Computed values

When Cs5CuNi2Al2O10 (P1) is calculated with r2SCAN+U, the energy of formation is -1.8 eV per atom. When B-Nb2O5 (C2/c) is calculated with DFT-HSE06, the energy of formation is -2.7 eV per atom. Measurements on Nb2O5 (phase not stated) find a formation enthalpy of -463.2 kcal/mol (298 K). We ran DFT-r2SCAN on Mo4Ta2C3N3 (Amm2, orthorhombic) and found that its energy of formation is -0.6 eV per atom. When InCu6B6Se6 (P-1, triclinic) is calculated with DFT-r2SCAN, the energy of formation is -0.2 eV per atom. When Ca2O2F2 (C2/m, monoclinic) is calculated with r2SCAN+rVV10, the energy of formation is -3.2 eV per atom. We ran r2SCAN+rVV10 on In2MgAs2Se2S2 (P-3m1, trigonal) and found that its energy of formation is -0.7 eV per atom. When MoHfC2 (P4/mmm, tetragonal) is calculated with DFT-r2SCAN, the energy of formation is -0.4 eV per atom. When VNb3Al8Li4N16 (P2_1, monoclinic) is calculated with DFT-r2SCAN, the energy of formation is -1.3 eV per atom.